compound; space group; case; experiment; method; result
Mo1 Ti3 Zn2; Cmmm; -; -; DFT (PBEsol); E_f -0.22 eV atom⁻¹
Na2NiO2; Immm; -0.5% biaxial strain in the (100) plane; -; DFT (r2SCAN); theoretical min. direct gap 1.692 eV
α-SnSe; Pnma; under +1.12% shear between [010] and [001]; unstrained SnSe (orthorhombic, Pnma): hole mass = 0.15 m_e (density-of-states); r2SCAN+rVV10; "harmonic mean of the directional hole effective masses 0.316 m_0; E_strained − E_unstrained 0.368 meV/atom; shear stress σs 0.384 GPa"
Ag4 Au4 Pb1; I4/mmm; -; -; hybrid DFT (HSE06); average volume per atom 18.7 Å³/atom